Simulation summary

r2SCAN+rVV10 run on hydroxylated α-cristobalite SiO2(101) with 4.9 single silanols per nm², reaction O-H* + MoOCl4 → O-MoOCl3* + HCl (first ligand exchange), surface cell area 1.63 nm² finished: TS distance between the H and Cl atoms that become bonded = 1.54 Å, TS distance between the Mo and O atoms that become bonded = 2.03 Å, TS bond length of the O–H bond that is cleaved = 1.21 Å, TS bond length of the Mo–Cl bond that is cleaved = 3.35 Å, lower-bound estimate of the transition structure's imaginary frequency = 375 cm^-1